Formula  Symmetry  System  Functional  Remark  Result
La2ScAlO6  P-6m2  on the lattice of Y2ScAlO6  PBEsol  without LO-TO splitting  highest optical phonon frequency at Γ 921 cm⁻¹
CsCl-type TaRu  -  -  PBE  -  enthalpy of formation -0.27 eV/atom